[HSE06 with r2SCAN's spin-orbit shift] InSe on SnS2: calculated band gap of SnS2 = 2.46 eV, calculated band gap of InSe = 2.39 eV
[r2SCAN+rVV10] TaN(100) [Fm-3m] covered by LaNi2(100) [Fd-3m]: work of separation W_sep = 2.13 J/m^2, shortest film–substrate distance = 1.91 Å, interfacial contact potential = 0.171 eV
[HSE06 hybrid DFT] trigonal Ba3ZnNb2O9 [P-3m1]: calculated lowest direct bandgap = 4.57 eV
[r2SCAN+rVV10] Y3Ge5(001) [Fdd2] covered by In(101) [I4/mmm]: work of separation W_sep = 1.35 J/m^2, shortest film–substrate distance = 2.73 Å, interfacial contact potential = -0.485 eV